We ran r²SCAN+rVV10 on the reaction Y-O + H2 → Y-H + H-O of one molecule with one Y-O bond in amorphous phase of Y2O3 (molecular precursor state for attack at Y bonded to 6 O, leaving O bonded to 3 Y at 96° and 131° to the target bond, a single 2.32 Å bond selected for low TS energy) (remark: a learned potential made the glass; other bonds change too) and found that its Bader charge of the attacked Y is 2.18 e, its Bader charge of the leaving O is -1.42 e, its Bader charge of the molecule's attacking H is -0.10 e and its Bader charge of the transferred H is 0.05 e.